r²SCAN on HSE06 geometries gives Al at the Zr position in monoclinic zirconium dioxide [No. 14] (charge 0, spin 1/2, about C1 symmetry, nucleus: Zr with 7 O at 2.03 to 2.34 Å, 2.34 Å from the atom with the most spin) (remark: a lower, rearranged state exists; the isotropic part lacks core polarization; in a test radical the isotropic part was over 25% off the all-electron value) a ⁹¹Zr dipolar hyperfine term T (A∥ = a_iso + 2T) of 0.65 MHz.
DD-PBE0 on HSE06 geometries predicts that F on O's site next to interstitial H in HfZrO4 [Pc] (polar orthorhombic phase, Hf and Zr in alternate (001) planes, charge +1, spin 1/2, on the O site with 1 Hf and 2 Zr at a mean 2.11 Å, about C1 symmetry, nucleus: Zr with 6 O at 2.10 to 2.40 Å and 1 F at 2.20 Å, with the most spin) (remark: hardly checked against measurements for such a metal; this charge is never the stable one; the orbital term is left out, and may be large; the isotropic part lacks core polarization) has a ⁹¹Zr dipolar hyperfine term T (A∥ = a_iso + 2T) of -12.9 MHz.